Calculated properties

Q: What does HISS give for Mg_Ga-H complex near the a-SiO2/a-InGaZnO4 interface (at a depth of 2.7 Å in amorphous InGaZnO4 from interface 1) (remark: one site in one model; shallow levels aren't counted)?
A: The stable charge with the Fermi level at the VBM of amorphous InGaZnO4 is 2 e and the stable charge with the Fermi level at the CBM of amorphous InGaZnO4 is 0.00 e.

Task: estimate the HSE06 result for C_O-H complex near the a-HfO2/a-InGaZnO4 interface (at a depth of 0.9 Å in amorphous InGaZnO4 from interface 1) (remark: one site in one model; shallow levels aren't counted; the passivant doesn't stay bonded at the defect; includes a wider rearrangement of the stack; its depth differs with its charge).
Answer: stable charge with the Fermi level at the VBM of amorphous InGaZnO4 7 e and stable charge with the Fermi level at the CBM of amorphous InGaZnO4 5 e

Task: estimate the HSE06 result for a Ga vacancy near the a-Al2O3/a-InGaZnO4 heterojunction (at a depth of 2.2 Å in amorphous InGaZnO4 from interface 1) (remark: one site in one model; shallow levels aren't counted; includes a wider rearrangement of the stack).
Answer: stable charge with the Fermi level at the VBM of amorphous InGaZnO4 3 e and stable charge with the Fermi level at the CBM of amorphous InGaZnO4 -3 e